Simulation summary

According to DD-PBE0 on HSE06 geometries, the W–Zn complex (WIn–ZnGa) in IGZO [P2/m] (Ga and Zn ordered in rows, charge 0, spin 1, on the In site with 6 O at a mean 2.19 Å, about Cs symmetry, nucleus: Zn with 4 O at 1.97 to 2.07 Å, part of the defect, 3.62 Å from the atom with the most spin) (remark: sensitive to the k-mesh; the isotropic part lacks core polarization) has an a_iso(⁶⁷Zn) of 2.06 MHz and an axial component (A∥ − A_iso)/2 of the ⁶⁷Zn hyperfine tensor of 0.15 MHz.
At the HSE06 hybrid DFT level, the Hf–Zn complex (HfGa–ZnGa) in beta-gallia [C2/m] (charge +1, spin 1/2, on the Ga site with 4 O at a mean 1.84 Å and the Ga site with 6 O at a mean 2.00 Å, about C1 symmetry, nucleus: Zn with 4 O at 1.90 to 1.98 Å, part of the defect, 1.98 Å from the atom with the most spin) (remark: the isotropic part lacks core polarization) shows an a_iso(⁶⁷Zn) of -10.5 MHz and an axial component (A∥ − A_iso)/2 of the ⁶⁷Zn hyperfine tensor of -1.15 MHz.